Computed values

tetragonal (P4mm) PbTiO3(001) sandwiched between short-circuited Pt(001) electrodes (17 cation planes thick, ending in TiO2, fcc Pt strained to fit the film, abrupt single-domain model, with Nb in place of all the outermost cations at its top interface, polarized toward the top interface, at the interface that the polarization points toward) was studied in r2SCAN+rVV10 (remark: not checked against measurements), where its number of contacts per unit area between film Nb and electrode Pt atoms equals 26.6 per nm², its minimum distance between Nb in the film and Pt in the electrode equals 2.87 angstrom and its average Nb(film)–Pt(electrode) contact distance equals 2.87 angstrom.